Simulation summary

Co<sub>3</sub>Ag<sub>3</sub>Sn<sub>2</sub> (space group Pmm2), (100) in-plane biaxial strain of -2% by DFT (PBE) (remark: doubtful: the k-mesh, or the interpolation on it, may be too coarse) → largest spin moment on one atom 1.528 μB
GeSiCSn (space group Pmm2) by rev-vdW-DF2 → density of states within about 0.2 eV of the Fermi level 0.307 states/eV per atom, mean Fermi velocity 7.780 10⁵ m/s